crystal, symmetry, case, method, remark, result
MgZnO₂, Pmm2, Pmm2 site ordering, PBEsol, -, relative energy vs. Pm ordering 4.451 meV atom⁻¹
GaB₂N₃, Imm2, "+1.6% biaxial strain in (001), no Poisson relaxation", GW (G0W0 from PBEsol), -, calculated bandgap 4.28 eV
MgZnS₂, Cm, -, PBEsol, -, calculated minimum direct energy gap 2.720 eV
Sc₆AlN₇, C2/m, -, r2SCAN+rVV10, -, calculated bandgap 0.50 eV
AgIn, P4/mmm, +1% isotropic strain within the (100) plane, PET-OMat-S (machine-learned potential), -, minimum optical phonon frequency ω_min at the Γ point (imaginary modes negative) 69.38 1/cm
δ-WN, P-6m2, +0.8% isotropic strain within the (0001) plane, PBE+SOC, -, density of electronic states g(E) within roughly 0.2 eV on either side of the Fermi level 0.532 states/eV per atom; average vF 6.473 10⁵ m/s
ZrAg5, F-43m, -, PET-OMat-S (machine-learned potential), -, minimum optical phonon frequency ω_min at the Γ point (imaginary modes negative) 15.09 1/cm
KRbBi₂F₈, P2/m, -, PBEsol, -, Voigt–Reuss–Hill shear modulus 22.38 GPa; aggregate Young's modulus Y (VRH) 57.95 GPa
MnO₂, P4₂nm, uniaxial strain ∥ [110]: +1%, PBE0, -, magnetic moment 0.00 μB per atom
FeNbS₄, P-6m2, -, LDA, doubtful: it includes the strain energy of another functional's geometry, ΔHf -0.84 eV atom⁻¹
Rb2ClI, R-3m, -, RPBE, -, volume per atom 49.1 Å³ per atom
HfZrNbN₃, I4mm, -, PBE, -, volume per atom 11.6 Å³ per atom
AuIn₂Bi₂, I4mm, -, LDA, -, density of electronic states g(E) within roughly 0.2 eV on either side of the Fermi level 0.529 states/eV per atom
cubic perovskite SrTiO₃, -, -0.8% isotropic strain within the (001) plane, PET-OMAD-S (machine-learned potential), -, energy relative to the unstrained structure 1.769 meV atom⁻¹; ⟨σ∥⟩ (tension positive) -3.067 GPa
MgCd₂ZnTe₄, P3m1, -, PBEsol, -, mass density 5.274 g cm⁻³; mean nearest-neighbor separation 2.738 Å; unit cell dimension a 4.497 Å; lattice parameter c 14.83 Å; average nearest-neighbor distance at the 4-coordinate Te site 2.764 Å
Sc₄GaAl₂N₇, R3m, -, PBE, -, calculated minimum direct energy gap 1.628 eV